Computed values

Formula & Symmetry & Method & Calculated band gap [eV] \\
\hline
UCoP2 & P4/nmm & optB86b-vdW & 0.00 \\
YCu₃Ga₂ & P6₃/mmc & HSE06 & 0.00 \\